Computed values

AMSET without the carriers' screening of phonons (r2SCAN's bands fitted to HSE06's, with spin-orbit coupling) predicts that Sb₂Te₃ in P6₃mc (temperature: 600, bands: hse06, carriers: holes, doping: 19) has a mobility of holes at 600 K by AMSET of 234 cm²/(V s), a mobility of holes at 600 K by AMSET along the second-best axis of 302 cm²/(V s), a share of polar phonons in the pure crystal's scattering of holes at 600 K of 92 %, a rate at which polar phonons scatter holes in the pure crystal at 600 K of 41.3 per ps, a mobility with 10¹⁹ holes per cm³ at 600 K by AMSET of 145 cm²/(V s) and a conductivity with 10¹⁹ holes per cm³ at 600 K by AMSET of 248 S/cm.
AMSET, without screening, in r2SCAN with spin-orbit coupling predicts that CdTe₂ in Pa3̄ (temperature: 600, carriers: holes, doping: 19) has a mobility of holes at 600 K by AMSET of 33 cm²/(V s), a Seebeck coefficient with 10¹⁹ holes per cm³ at 600 K by AMSET of 404 μV/K and a peak power factor with holes at 600 K by AMSET of 25.2 μW/(cm K²).
AMSET without the carriers' screening of phonons (r2SCAN's bands fitted to HSE06's, with spin-orbit coupling) predicts that In3SbTe3 in Cm (temperature: 600, bands: hse06, carriers: holes, doping: 19) has a mobility of holes at 600 K by AMSET of 22 cm²/(V s), a mobility of holes at 600 K by AMSET along the second-best axis of 10 cm²/(V s), a share of polar phonons in the pure crystal's scattering of holes at 600 K of 89 %, a rate at which polar phonons scatter holes in the pure crystal at 600 K of 136.2 per ps, a mobility with 10¹⁹ holes per cm³ at 600 K by AMSET of 18 cm²/(V s) and a conductivity with 10¹⁹ holes per cm³ at 600 K by AMSET of 30 S/cm.
AMSET without the carriers' screening of phonons (r2SCAN's bands fitted to HSE06's, with spin-orbit coupling) predicts that Y₄Rh₃PtSbTe₃ in R3m (temperature: 600, bands: hse06, carriers: holes, doping: 19) has a mobility of holes at 600 K by AMSET of 305 cm²/(V s), a mobility of holes at 600 K by AMSET along the second-best axis of 332 cm²/(V s), a share of polar phonons in the pure crystal's scattering of holes at 600 K of 95 %, a rate at which polar phonons scatter holes in the pure crystal at 600 K of 22.2 per ps, a mobility with 10¹⁹ holes per cm³ at 600 K by AMSET of 212 cm²/(V s) and a conductivity with 10¹⁹ holes per cm³ at 600 K by AMSET of 340 S/cm.
AMSET without the carriers' screening of phonons (r2SCAN's bands fitted to HSE06's, with spin-orbit coupling) gives Ag2CuTaTe4 in P-42m (temperature: 600, bands: hse06, carriers: holes, doping: 19) a mobility of holes at 600 K by AMSET of 56 cm²/(V s), a mobility of holes at 600 K by AMSET along the second-best axis of 69 cm²/(V s), a share of polar phonons in the pure crystal's scattering of holes at 600 K of 87 %, a rate at which polar phonons scatter holes in the pure crystal at 600 K of 39.4 per ps, a mobility with 10¹⁹ holes per cm³ at 600 K by AMSET of 35 cm²/(V s) and a conductivity with 10¹⁹ holes per cm³ at 600 K by AMSET of 56 S/cm.
AMSET without the carriers' screening of phonons (r2SCAN's bands fitted to HSE06's, with spin-orbit coupling) gives BaTe₃ in P4̄2₁m (temperature: 600, bands: hse06, carriers: holes, doping: 19) a mobility of holes at 600 K by AMSET of 4 cm²/(V s), a mobility of holes at 600 K by AMSET along the second-best axis of 4 cm²/(V s), a share of polar phonons in the pure crystal's scattering of holes at 600 K of 92 %, a rate at which polar phonons scatter holes in the pure crystal at 600 K of 275.9 per ps, a mobility with 10¹⁹ holes per cm³ at 600 K by AMSET of 4 cm²/(V s) and a conductivity with 10¹⁹ holes per cm³ at 600 K by AMSET of 6 S/cm.
AMSET without the carriers' screening of phonons (r2SCAN's bands fitted to HSE06's, with spin-orbit coupling) predicts that CsNbWTe₄ in Pbcm (temperature: 600, bands: hse06, carriers: holes, doping: 19) has a mobility of holes at 600 K by AMSET of 26 cm²/(V s), a mobility of holes at 600 K by AMSET along the second-best axis of 38 cm²/(V s), a share of polar phonons in the pure crystal's scattering of holes at 600 K of 95 %, a rate at which polar phonons scatter holes in the pure crystal at 600 K of 113.4 per ps, a mobility with 10¹⁹ holes per cm³ at 600 K by AMSET of 22 cm²/(V s) and a conductivity with 10¹⁹ holes per cm³ at 600 K by AMSET of 35 S/cm.
AMSET without the carriers' screening of phonons (r2SCAN's bands fitted to HSE06's, with spin-orbit coupling) predicts that SbSiTe₃ in R3̄ (temperature: 600, bands: hse06, carriers: holes, doping: 19) has a mobility of holes at 600 K by AMSET of 17 cm²/(V s), a mobility of holes at 600 K by AMSET along the second-best axis of 17 cm²/(V s), a share of polar phonons in the pure crystal's scattering of holes at 600 K of 88 %, a rate at which polar phonons scatter holes in the pure crystal at 600 K of 133.4 per ps, a mobility with 10¹⁹ holes per cm³ at 600 K by AMSET of 16 cm²/(V s) and a conductivity with 10¹⁹ holes per cm³ at 600 K by AMSET of 25 S/cm.
AMSET without the carriers' screening of phonons (r2SCAN's bands fitted to HSE06's, with spin-orbit coupling) predicts that ZnInON in Pca2₁ has a mobility of holes at 600 K by AMSET of 3 cm²/(V s), a peak power factor with holes at 600 K by AMSET of 8.0 μW/(cm K²), a Seebeck coefficient with 10¹⁹ holes per cm³ at 600 K by AMSET of 525 μV/K, a peak figure of merit with holes at 600 K for an assumed lattice of 0.38, a mobility of holes at 600 K by AMSET along the second-best axis of 4 cm²/(V s) and a rate at which polar phonons scatter holes in the pure crystal at 600 K of 206.2 per ps.
AMSET without the carriers' screening of phonons (r2SCAN's bands fitted to HSE06's, with spin-orbit coupling) predicts that CsCu₃O₂ in P3̄m1 (temperature: 600, bands: hse06, carriers: holes, doping: 19) has a mobility of holes at 600 K by AMSET of 2 cm²/(V s), a mobility of holes at 600 K by AMSET along the second-best axis of 3 cm²/(V s), a share of polar phonons in the pure crystal's scattering of holes at 600 K of 99 %, a rate at which polar phonons scatter holes in the pure crystal at 600 K of 786.7 per ps, a mobility with 10¹⁹ holes per cm³ at 600 K by AMSET of 2 cm²/(V s) and a conductivity with 10¹⁹ holes per cm³ at 600 K by AMSET of 3 S/cm.
AMSET without the carriers' screening of phonons (r2SCAN's bands fitted to HSE06's, with spin-orbit coupling) gives ordered Mg₀.₂₅Hg₀.₇₅As₄ in P1 (temperature: 600, bands: hse06, carriers: holes, doping: 19) a mobility of holes at 600 K by AMSET of 7 cm²/(V s), a mobility of holes at 600 K by AMSET along the second-best axis of 5 cm²/(V s), a share of polar phonons in the pure crystal's scattering of holes at 600 K of 73 %, a rate at which polar phonons scatter holes in the pure crystal at 600 K of 134.4 per ps, a mobility with 10¹⁹ holes per cm³ at 600 K by AMSET of 6 cm²/(V s) and a conductivity with 10¹⁹ holes per cm³ at 600 K by AMSET of 10 S/cm.
AMSET without the carriers' screening of phonons (r2SCAN's bands fitted to HSE06's, with spin-orbit coupling) gives InO in I4/mmm a mobility of holes at 600 K by AMSET of 21 cm²/(V s), a peak power factor with holes at 600 K by AMSET of 8.8 μW/(cm K²), a Seebeck coefficient with 10¹⁹ holes per cm³ at 600 K by AMSET of 383 μV/K, a peak figure of merit with holes at 600 K for an assumed lattice of 0.41, a mobility of holes at 600 K by AMSET along the second-best axis of 2 cm²/(V s) and a rate at which polar phonons scatter holes in the pure crystal at 600 K of 183.7 per ps.
AMSET without the carriers' screening of phonons (r2SCAN's bands fitted to HSE06's, with spin-orbit coupling) predicts that ordered Cd₀.₅Zn₀.₅Sb in P2₁/c (temperature: 600, bands: hse06, carriers: holes, doping: 19) has a mobility of holes at 600 K by AMSET of 141 cm²/(V s), a mobility of holes at 600 K by AMSET along the second-best axis of 88 cm²/(V s), a share of polar phonons in the pure crystal's scattering of holes at 600 K of 96 %, a rate at which polar phonons scatter holes in the pure crystal at 600 K of 37.8 per ps, a mobility with 10¹⁹ holes per cm³ at 600 K by AMSET of 125 cm²/(V s) and a conductivity with 10¹⁹ holes per cm³ at 600 K by AMSET of 201 S/cm.
AMSET without the carriers' screening of phonons (r2SCAN's bands fitted to HSE06's, with spin-orbit coupling) predicts that SrThN2 in R-3m (temperature: 600, bands: hse06, carriers: holes, doping: 19) has a mobility of holes at 600 K by AMSET of 9 cm²/(V s), a mobility of holes at 600 K by AMSET along the second-best axis of 11 cm²/(V s), a share of polar phonons in the pure crystal's scattering of holes at 600 K of 98 %, a rate at which polar phonons scatter holes in the pure crystal at 600 K of 232.1 per ps, a mobility with 10¹⁹ holes per cm³ at 600 K by AMSET of 9 cm²/(V s) and a conductivity with 10¹⁹ holes per cm³ at 600 K by AMSET of 14 S/cm.
AMSET without the carriers' screening of phonons (r2SCAN's bands fitted to HSE06's, with spin-orbit coupling) gives ordered Cd₀.₅Zn₀.₅GeAs₂ in I4̄ a mobility of holes at 600 K by AMSET of 159 cm²/(V s), a Seebeck coefficient with 10¹⁹ holes per cm³ at 600 K by AMSET of 358 μV/K, a mobility of holes at 600 K by AMSET along the second-best axis of 149 cm²/(V s), a rate at which polar phonons scatter holes in the pure crystal at 600 K of 21.8 per ps, a share of polar phonons in the pure crystal's scattering of holes at 600 K of 86 % and a conductivity with 10¹⁹ holes per cm³ at 600 K by AMSET of 166 S/cm.
AMSET without the carriers' screening of phonons (r2SCAN's bands fitted to HSE06's, with spin-orbit coupling) gives Zn₂AuInTe₄ in I4̄2m (temperature: 600, bands: hse06, carriers: holes, doping: 19) a mobility of holes at 600 K by AMSET of 49 cm²/(V s), a mobility of holes at 600 K by AMSET along the second-best axis of 51 cm²/(V s), a share of polar phonons in the pure crystal's scattering of holes at 600 K of 94 %, a rate at which polar phonons scatter holes in the pure crystal at 600 K of 67.4 per ps, a mobility with 10¹⁹ holes per cm³ at 600 K by AMSET of 41 cm²/(V s) and a conductivity with 10¹⁹ holes per cm³ at 600 K by AMSET of 65 S/cm.
AMSET without the carriers' screening of phonons (r2SCAN's bands fitted to HSE06's, with spin-orbit coupling) predicts that Cu2AuVSe4 in P-42c has a mobility of holes at 600 K by AMSET of 67 cm²/(V s), a Seebeck coefficient with 10¹⁹ holes per cm³ at 600 K by AMSET of 415 μV/K, a mobility of holes at 600 K by AMSET along the second-best axis of 96 cm²/(V s), a rate at which polar phonons scatter holes in the pure crystal at 600 K of 33.2 per ps, a share of polar phonons in the pure crystal's scattering of holes at 600 K of 89 % and a conductivity with 10¹⁹ holes per cm³ at 600 K by AMSET of 65 S/cm.
AMSET without the carriers' screening of phonons (r2SCAN's bands fitted to HSE06's, with spin-orbit coupling) gives MgTe8 in C2 (temperature: 600, bands: hse06, carriers: holes, doping: 19) a mobility of holes at 600 K by AMSET of 27 cm²/(V s), a mobility of holes at 600 K by AMSET along the second-best axis of 28 cm²/(V s), a share of polar phonons in the pure crystal's scattering of holes at 600 K of 76 %, a rate at which polar phonons scatter holes in the pure crystal at 600 K of 85.1 per ps, a mobility with 10¹⁹ holes per cm³ at 600 K by AMSET of 25 cm²/(V s) and a conductivity with 10¹⁹ holes per cm³ at 600 K by AMSET of 40 S/cm.
AMSET without the carriers' screening of phonons (r2SCAN's bands fitted to HSE06's, with spin-orbit coupling) predicts that RbIn₅Te₈ in I4̄m2 (temperature: 600, bands: hse06, carriers: holes, doping: 19) has a mobility of holes at 600 K by AMSET of 4 cm²/(V s), a mobility of holes at 600 K by AMSET along the second-best axis of 5 cm²/(V s), a share of polar phonons in the pure crystal's scattering of holes at 600 K of 94 %, a rate at which polar phonons scatter holes in the pure crystal at 600 K of 390.5 per ps, a mobility with 10¹⁹ holes per cm³ at 600 K by AMSET of 3 cm²/(V s) and a conductivity with 10¹⁹ holes per cm³ at 600 K by AMSET of 5 S/cm.
AMSET without the carriers' screening of phonons (r2SCAN's bands fitted to HSE06's, with spin-orbit coupling) gives Tl₃GeTe₃ in R3̄ (temperature: 600, bands: hse06, carriers: holes, doping: 19) a mobility of holes at 600 K by AMSET of 8 cm²/(V s), a mobility of holes at 600 K by AMSET along the second-best axis of 6 cm²/(V s), a share of polar phonons in the pure crystal's scattering of holes at 600 K of 91 %, a rate at which polar phonons scatter holes in the pure crystal at 600 K of 196.7 per ps, a mobility with 10¹⁹ holes per cm³ at 600 K by AMSET of 8 cm²/(V s) and a conductivity with 10¹⁹ holes per cm³ at 600 K by AMSET of 12 S/cm.
AMSET without the carriers' screening of phonons (r2SCAN's bands fitted to HSE06's, with spin-orbit coupling) gives delafossite CuRhO2 in R-3m (temperature: 600, bands: hse06, carriers: holes, doping: 19) a mobility of holes at 600 K by AMSET of 12 cm²/(V s), a mobility of holes at 600 K by AMSET along the second-best axis of 16 cm²/(V s), a share of polar phonons in the pure crystal's scattering of holes at 600 K of 56 %, a rate at which polar phonons scatter holes in the pure crystal at 600 K of 34.5 per ps, a mobility with 10¹⁹ holes per cm³ at 600 K by AMSET of 8 cm²/(V s) and a conductivity with 10¹⁹ holes per cm³ at 600 K by AMSET of 12 S/cm.
AMSET without the carriers' screening of phonons (r2SCAN's bands fitted to HSE06's, with spin-orbit coupling) predicts that Zn₂AuGaTe₄ in I4̄2m (temperature: 600, bands: hse06, carriers: holes, doping: 19) has a mobility of holes at 600 K by AMSET of 63 cm²/(V s), a mobility of holes at 600 K by AMSET along the second-best axis of 62 cm²/(V s), a share of polar phonons in the pure crystal's scattering of holes at 600 K of 91 %, a rate at which polar phonons scatter holes in the pure crystal at 600 K of 54.4 per ps, a mobility with 10¹⁹ holes per cm³ at 600 K by AMSET of 50 cm²/(V s) and a conductivity with 10¹⁹ holes per cm³ at 600 K by AMSET of 80 S/cm.
AMSET without the carriers' screening of phonons (r2SCAN's bands fitted to HSE06's, with spin-orbit coupling) gives AuAlSnTe4 in I-4 (temperature: 600, bands: hse06, carriers: holes, doping: 19) a mobility of holes at 600 K by AMSET of 118 cm²/(V s), a mobility of holes at 600 K by AMSET along the second-best axis of 135 cm²/(V s), a share of polar phonons in the pure crystal's scattering of holes at 600 K of 89 %, a rate at which polar phonons scatter holes in the pure crystal at 600 K of 38.5 per ps, a mobility with 10¹⁹ holes per cm³ at 600 K by AMSET of 79 cm²/(V s) and a conductivity with 10¹⁹ holes per cm³ at 600 K by AMSET of 126 S/cm.
AMSET without the carriers' screening of phonons (r2SCAN's bands fitted to HSE06's, with spin-orbit coupling) gives AuScS₂ in R3̄m (temperature: 600, bands: hse06, carriers: holes, doping: 19) a mobility of holes at 600 K by AMSET of 32 cm²/(V s), a mobility of holes at 600 K by AMSET along the second-best axis of 28 cm²/(V s), a share of polar phonons in the pure crystal's scattering of holes at 600 K of 98 %, a rate at which polar phonons scatter holes in the pure crystal at 600 K of 107.0 per ps, a mobility with 10¹⁹ holes per cm³ at 600 K by AMSET of 26 cm²/(V s) and a conductivity with 10¹⁹ holes per cm³ at 600 K by AMSET of 42 S/cm.